SmZnPO (R-3m) was studied in r2SCAN meta-GGA, where its elongation of the Wulff shape equals 1, its equilibrium crystal shape (ECS) flatness equals 1.36, its proportion of the equilibrium particle surface occupied by the dominant facet type equals 68 %, its Wulff-shape surface energy Σγ_hkl A_hkl/ΣA_hkl equals 0.64 J m⁻², its energy of formation of a 5 nm nanocrystal equals -1.966 eV atom⁻¹ and its sphericity of the equilibrium crystal shape equals 0.83.
Within r2SCAN meta-GGA, CsCl-type NpAs (Pm-3m) is found to have an elongation of the Wulff shape of 1, an equilibrium crystal shape (ECS) flatness of 1, a sphericity of the equilibrium crystal shape of 0.95 and a {100} Wulff area fraction of 0.0 %.
Eu2PBr (#166) was studied in r2SCAN+rVV10, where its elongation of the Wulff shape equals 1, its equilibrium crystal shape (ECS) flatness equals 1.28, its Wulff-shape surface energy Σγ_hkl A_hkl/ΣA_hkl equals 0.63 J m⁻² and its energy of formation of a 5 nm nanocrystal equals -1.671 eV atom⁻¹.
Within r2SCAN+rVV10, SrEuBr2F2 (#99) is found to have an elongation of the Wulff shape of 1, an equilibrium crystal shape (ECS) flatness of 2.37, a proportion of the equilibrium particle surface occupied by the dominant facet type of 49 %, a Wulff-shape surface energy Σγ_hkl A_hkl/ΣA_hkl of 0.45 J m⁻², an energy of formation of a 5 nm nanocrystal of -3.289 eV atom⁻¹ and a sphericity of the equilibrium crystal shape of 0.83.
EuGaGeH (P3m1) was studied in r2SCAN meta-GGA, where its elongation of the Wulff shape equals 1, its equilibrium crystal shape (ECS) flatness equals 1.2, its proportion of the equilibrium particle surface occupied by the dominant facet type equals 37 %, its Wulff-shape surface energy Σγ_hkl A_hkl/ΣA_hkl equals 0.88 J m⁻², its energy of formation of a 5 nm nanocrystal equals -0.482 eV atom⁻¹ and its sphericity of the equilibrium crystal shape equals 0.94.
epsilon-niobium nitride (#194) was studied in r2SCAN meta-GGA, where its elongation of the Wulff shape equals 1.65, its equilibrium crystal shape (ECS) flatness equals 1, its Wulff-shape surface energy Σγ_hkl A_hkl/ΣA_hkl equals 1.75 J m⁻², its energy of formation of a 5 nm nanocrystal equals -0.936 eV atom⁻¹ and its sphericity of the equilibrium crystal shape equals 0.91.
Within r2SCAN meta-GGA, Ta2CAs (#194) is found to have an elongation of the Wulff shape of 1, an equilibrium crystal shape (ECS) flatness of 1.16, a proportion of the equilibrium particle surface occupied by the dominant facet type of 60 %, a Wulff-shape surface energy Σγ_hkl A_hkl/ΣA_hkl of 1.88 J m⁻², an energy of formation of a 5 nm nanocrystal of -0.454 eV atom⁻¹ and a sphericity of the equilibrium crystal shape of 0.94.
Eu2O2S (#164) was studied in r2SCAN meta-GGA, where its elongation of the Wulff shape equals 1.18, its equilibrium crystal shape (ECS) flatness equals 1, its Wulff-shape surface energy Σγ_hkl A_hkl/ΣA_hkl equals 0.72 J m⁻², its energy of formation of a 5 nm nanocrystal equals -2.727 eV atom⁻¹ and its {0001} Wulff area fraction equals 9 %.
Ba2InO3F (P4/nmm) was studied in r2SCAN meta-GGA, where its elongation of the Wulff shape equals 1, its equilibrium crystal shape (ECS) flatness equals 2.01, its proportion of the equilibrium particle surface occupied by the dominant facet type equals 48 %, its Wulff-shape surface energy Σγ_hkl A_hkl/ΣA_hkl equals 0.57 J m⁻², its energy of formation of a 5 nm nanocrystal equals -2.722 eV atom⁻¹ and its sphericity of the equilibrium crystal shape equals 0.82.
Within r2SCAN meta-GGA, LaHfN2 (R-3m) is found to have an elongation of the Wulff shape of 1.05, an equilibrium crystal shape (ECS) flatness of 1, a proportion of the equilibrium particle surface occupied by the dominant facet type of 93 %, a Wulff-shape surface energy Σγ_hkl A_hkl/ΣA_hkl of 1.12 J m⁻², an energy of formation of a 5 nm nanocrystal of -1.632 eV atom⁻¹ and a sphericity of the equilibrium crystal shape of 0.83.
Within r2SCAN meta-GGA, Mg2Ir5GeB2 (#127) is found to have an elongation of the Wulff shape of 1.17, an equilibrium crystal shape (ECS) flatness of 1, a proportion of the equilibrium particle surface occupied by the dominant facet type of 45 %, a Wulff-shape surface energy Σγ_hkl A_hkl/ΣA_hkl of 1.93 J m⁻², an energy of formation of a 5 nm nanocrystal of -0.344 eV atom⁻¹ and a sphericity of the equilibrium crystal shape of 0.93.
PbEuTe2 (#123) was studied in r2SCAN+rVV10, where its elongation of the Wulff shape equals 1.06, its equilibrium crystal shape (ECS) flatness equals 1, its Wulff-shape surface energy Σγ_hkl A_hkl/ΣA_hkl equals 0.40 J m⁻², its energy of formation of a 5 nm nanocrystal equals -1.097 eV atom⁻¹ and its {001} Wulff area fraction equals 32 %.
Within r2SCAN meta-GGA, CuNbF6 (#148) is found to have an elongation of the Wulff shape of 1.12, an equilibrium crystal shape (ECS) flatness of 1, a Wulff-shape surface energy Σγ_hkl A_hkl/ΣA_hkl of 0.16 J m⁻² and an energy of formation of a 5 nm nanocrystal of -2.804 eV atom⁻¹.
manganese carbodiimide (MnCN2) (#166) was studied in r2SCAN meta-GGA, where its elongation of the Wulff shape equals 1.75, its equilibrium crystal shape (ECS) flatness equals 1, its proportion of the equilibrium particle surface occupied by the dominant facet type equals 100 %, its Wulff-shape surface energy Σγ_hkl A_hkl/ΣA_hkl equals 0.43 J m⁻², its energy of formation of a 5 nm nanocrystal equals -0.256 eV atom⁻¹ and its sphericity of the equilibrium crystal shape equals 0.76.
Ra2BaTiO5 (#140) was studied in r2SCAN meta-GGA, where its elongation of the Wulff shape equals 1.1, its equilibrium crystal shape (ECS) flatness equals 1, its proportion of the equilibrium particle surface occupied by the dominant facet type equals 64 %, its Wulff-shape surface energy Σγ_hkl A_hkl/ΣA_hkl equals 0.63 J m⁻², its energy of formation of a 5 nm nanocrystal equals -2.972 eV atom⁻¹ and its sphericity of the equilibrium crystal shape equals 0.91.
Within r2SCAN meta-GGA, Li8HfO6 (#148) is found to have an elongation of the Wulff shape of 1, an equilibrium crystal shape (ECS) flatness of 1.55, a proportion of the equilibrium particle surface occupied by the dominant facet type of 52 %, a Wulff-shape surface energy Σγ_hkl A_hkl/ΣA_hkl of 0.83 J m⁻², an energy of formation of a 5 nm nanocrystal of -2.339 eV atom⁻¹ and a sphericity of the equilibrium crystal shape of 0.85.
EuCd2P2 (P-3m1) was studied in r2SCAN meta-GGA, where its elongation of the Wulff shape equals 1, its equilibrium crystal shape (ECS) flatness equals 1.1, its proportion of the equilibrium particle surface occupied by the dominant facet type equals 82 %, its Wulff-shape surface energy Σγ_hkl A_hkl/ΣA_hkl equals 0.55 J m⁻², its energy of formation of a 5 nm nanocrystal equals -0.645 eV atom⁻¹ and its sphericity of the equilibrium crystal shape equals 0.84.
Li6TlSbO6 (R-3m) was studied in r2SCAN meta-GGA, where its elongation of the Wulff shape equals 1, its equilibrium crystal shape (ECS) flatness equals 1.4, its proportion of the equilibrium particle surface occupied by the dominant facet type equals 99 %, its Wulff-shape surface energy Σγ_hkl A_hkl/ΣA_hkl equals 0.49 J m⁻², its energy of formation of a 5 nm nanocrystal equals -1.835 eV atom⁻¹ and its sphericity of the equilibrium crystal shape equals 0.79.
anosovite-type tantalum(V) nitride was studied in r2SCAN meta-GGA, where its elongation of the Wulff shape equals 1.07, its equilibrium crystal shape (ECS) flatness equals 1.06, its proportion of the equilibrium particle surface occupied by the dominant facet type equals 43 %, its Wulff-shape surface energy Σγ_hkl A_hkl/ΣA_hkl equals 1.31 J m⁻², its energy of formation of a 5 nm nanocrystal equals -1.130 eV atom⁻¹ and its sphericity of the equilibrium crystal shape equals 0.87.
LaSF (P4/nmm) was studied in r2SCAN meta-GGA, where its elongation of the Wulff shape equals 1, its equilibrium crystal shape (ECS) flatness equals 1.19, its proportion of the equilibrium particle surface occupied by the dominant facet type equals 41 %, its Wulff-shape surface energy Σγ_hkl A_hkl/ΣA_hkl equals 0.72 J m⁻², its energy of formation of a 5 nm nanocrystal equals -3.348 eV atom⁻¹ and its sphericity of the equilibrium crystal shape equals 0.93.
Within r2SCAN meta-GGA, Ag2SeO4 (Fddd) is found to have an elongation of the Wulff shape of 1, an equilibrium crystal shape (ECS) flatness of 1.16, a proportion of the equilibrium particle surface occupied by the dominant facet type of 55 %, a Wulff-shape surface energy Σγ_hkl A_hkl/ΣA_hkl of 0.32 J m⁻², an energy of formation of a 5 nm nanocrystal of -0.502 eV atom⁻¹ and a sphericity of the equilibrium crystal shape of 0.93.